Computed values

Compound  Symmetry  Case  Functional  Remark  Result
TiTaSiGe  Pmm2  -2% uniaxial strain along [010]  PET-OMat-S (machine-learned potential)  -  energy relative to the unstrained structure 1.613 meV per atom; uniaxial stress σ (positive in tension) -1.657 GPa
orthorhombic GeNi<sub>4</sub>Si<sub>3</sub>  #38  -0.75% biaxial strain in the (001) plane  GFN1-xTB (tight binding)  -  energy relative to the unstrained structure 0.393 meV per atom; half-trace of the in-plane stress tensor (compression negative) -0.846 GPa
rhombohedral PtSe<sub>6</sub>SnZr  #146  -1.6% biaxial strain in the (0001) plane  rev-vdW-DF2  -  energy relative to the unstrained structure 3.861 meV per atom; half-trace of the in-plane stress tensor (compression negative) -1.555 GPa
CdCl2  R-3m  -2% uniaxial strain along [11-20]  PBE+D3(BJ)  -  energy relative to the unstrained structure 1.605 meV per atom; uniaxial stress σ (positive in tension) -0.908 GPa
Zn2SnGeN4  Pc  +2% uniaxial strain along [100], other dimensions held  DFT-PBEsol  -  energy relative to the unstrained structure 4.579 meV per atom; uniaxial stress σ (positive in tension) 6.084 GPa
orthorhombic Si<sub>3</sub>Sn  #42  +1.8% shear strain between [100] and [001]  DFT-PBEsol  -  energy relative to the unstrained structure 0.940 meV per atom; shear stress component 0.682 GPa
ZrVSe4  Pc  -3.6% biaxial strain in the (001) plane, other dimensions held  SevenNet-0 (machine-learned potential)  -  energy relative to the unstrained structure 28.68 meV per atom; half-trace of the in-plane stress tensor (compression negative) -6.272 GPa
tetragonal O<sub>3</sub>PbTi  #99  +1.6% uniaxial strain along [001]  DFT-r2SCAN  doubtful: it relaxed to a cell whose proportions differ from the given one's by over 8%  energy relative to the unstrained structure 0.034 meV per atom; uniaxial stress σ (positive in tension) 0.218 GPa
rhombohedral AlO<sub>3</sub>Sc  #161  -1.6% biaxial strain in the (0001) plane  PET-MAD-S 1.6 (machine-learned potential)  -  energy relative to the unstrained structure 8.112 meV per atom; half-trace of the in-plane stress tensor (compression negative) -8.376 GPa
SbScSe<sub>2</sub>Te  -  nanosheet, +2% biaxial strain in its plane  WC  -  energy relative to the unstrained structure 6.506 meV per atom; average in-plane stress σ<sub>2D</sub> (+ tensile, − compressive) 1.774 N/m
rhombohedral Fe<sub>2</sub>O<sub>3</sub>  #167  -1% biaxial strain in the (0001) plane  PET-OMat-S (machine-learned potential)  -  energy relative to the unstrained structure 2.359 meV per atom; half-trace of the in-plane stress tensor (compression negative) -3.501 GPa
monoclinic MoW<sub>3</sub>  #10  -0.8% biaxial strain in the (100) plane  EAM (force field)  -  energy relative to the unstrained structure 3.423 meV per atom; half-trace of the in-plane stress tensor (compression negative) -4.349 GPa